DFT results

Q: What does DD-PBE0 on HSE06 geometries give for the Mg<sub>Al</sub>–Ga<sub>Al</sub> complex in aluminum nitride (AlN) (charge 0, spin 1/2, about Cs symmetry, nucleus: Al with 4 N at 1.87 to 1.90 Å, 1.9 Å from the atom with the most spin, mean of 2 alike) (remark: the isotropic part lacks core polarization)?
A: The ²⁷Al isotropic hyperfine coupling constant is -25.8 MHz and the ²⁷Al anisotropic hyperfine constant b (A∥ = a + 2b) is 1.02 MHz.

Q: What does hybrid DFT (HSE06) give for the Zr<sub>Al</sub>–F<sub>O</sub> complex in α-alumina in #167 (charge +1, spin 1/2, about C1 symmetry, nucleus: Al with 5 O at 1.76 to 2.00 Å, 2.9 Å from the atom with the most spin) (remark: the isotropic part lacks core polarization)?
A: The ²⁷Al isotropic hyperfine coupling constant is 11.9 MHz and the ²⁷Al anisotropic hyperfine constant b (A∥ = a + 2b) is 3.88 MHz.